First-principles data

According to r²SCAN, a (11-20)-oriented surface of Al2SiB2 (P6_3cm, no. 185) has a work function Φ of 4.18 eV.
At the r²SCAN level, a (310)-oriented surface of InFe3N (Pm-3m, no. 221) shows a work function Φ of 4.13 eV.
According to r²SCAN, the (110) surface of HfRe (Pm-3m) has a work function Φ of 4.59 eV.
According to r²SCAN, a (210)-oriented surface of AlRe2Mo (Fm-3m, no. 225) has a work function Φ of 4.50 eV.
According to r²SCAN, a (001)-oriented surface of MoW2Ge (P4/nmm, no. 129) has a work function Φ of 4.52 eV.
At the r²SCAN+rVV10 level, a (100)-oriented surface of rock-salt hafnium mononitride shows a work function Φ of 2.23 eV. Measurements on HfN (Fm-3m) find a work function of 3.7 eV.
At the r²SCAN level, the (21-30) surface of NiAs-type IrSn (P63/mmc) shows a work function Φ of 4.63 eV.
At the r²SCAN level, a (123)-oriented surface of Al6Fe5 (Immm, no. 71) shows a work function Φ of 4.60 eV.